Formula; Symmetry; System; Functional; Result
monoclinic V2TaCrC4; C2/m; same cell size and shape as V2TaMoC4; GGA-PBEsol; "mean nearest-neighbour distance 2.058 Å; average Cr-site bond length (6 nearest neighbors) 2.122 Å"
M'-YTaO4; P2/c; +3% biaxial strain in the (100) plane, other dimensions held; GGA-PBEsol; "mean nearest-neighbour distance 1.996 Å; min. O–1NN distance 1.886 Å; maximum distance from O to its first-shell neighbors 2.013 Å"
monoclinic Ti4N4SO; Cm; applied [100]–[010] shear of +3%; GGA-PBE; "mean nearest-neighbour distance 1.921 Å; min. N–1NN distance 1.904 Å; maximum distance from N to its first-shell neighbors 1.941 Å"
Pt2Ni2GeSi3; Pm; -2.4% biaxial strain in the (010) plane, other dimensions held; GGA-PBEsol; "mean nearest-neighbour distance 2.340 Å; min. Ni–1NN distance 2.319 Å; maximum distance from Ni to its first-shell neighbors 2.840 Å"
moly disulfide (MoS2); -; freestanding sheet, same cell size and shape as MoSe2; GGA-PBE; "mean nearest-neighbour distance 2.447 Å; thickness d from the bottommost to the topmost atom 3.045 Å; average S-site bond length (3 nearest neighbors) 2.447 Å"
orthorhombic LiNi3Cu3Ga; Amm2; same cell size and shape as LiNi3Cu3Sn; r²SCAN; "mean nearest-neighbour distance 2.538 Å; average Ga-site bond length (12 nearest neighbors) 2.598 Å"
Ga2PSb; R3m; -3.6% biaxial strain in the (11-20) plane, other dimensions held; GGA-PBE; "mean nearest-neighbour distance 2.419 Å; min. Ga–1NN distance 2.318 Å; maximum distance from Ga to its first-shell neighbors 2.606 Å"
rhombohedral Nb2CN; R-3m; ε_biax = +1% in the (10-10) plane, all other strains zero; GGA-PBEsol; "mean nearest-neighbour distance 2.194 Å; min. C–1NN distance 2.168 Å; maximum distance from C to its first-shell neighbors 2.175 Å"
ScBi2SbTe6; R3m; +2.4% biaxial strain in the (0001) plane, other dimensions held; PBE+D3(BJ); "mean nearest-neighbour distance 3.038 Å; min. Sb–1NN distance 3.015 Å; maximum distance from Sb to its first-shell neighbors 3.207 Å"
orthorhombic WGa2B2; Imm2; same cell size and shape as CrGa2B2; GGA-PBE; "mean nearest-neighbour distance 2.015 Å; average W-site bond length (10 nearest neighbors) 2.474 Å"
trigonal SiSSe; P3m1; same cell size and shape as GeSSe; PBE+D3(BJ); "mean nearest-neighbour distance 2.423 Å; average Si-site bond length (6 nearest neighbors) 2.436 Å"
tetragonal BaPbTi2O6; P4/mmm; same cell size and shape as BaPbSn2O6; r²SCAN; "mean nearest-neighbour distance 2.210 Å; average Ti-site bond length (6 nearest neighbors) 2.052 Å"